{"formula": "α-cristobalite SiO2(101) slab bearing 4.9 single silanols (≡Si-OH) per square nanometer of surface", "case": "band of the O-H stretch of weakly hydrogen-bonded OH bonded to Si (the lower in wavenumber of 2 such; 2 modes per cell) at the reacting site before the step O-HfCl3* + Me2NNH2 → O-HfCl2(NHNMe2)* + HCl (earlier: HfCl4 binds at O-H and loses Cl as HCl), computational cell 1.6 nm² in area", "xc": "rev-vdW-DF2", "remark": "such values missed their lab check in r2SCAN+rVV10", "intensity-weighted harmonic frequency ΣI_iω_i/ΣI_i [cm^-1]": 3564}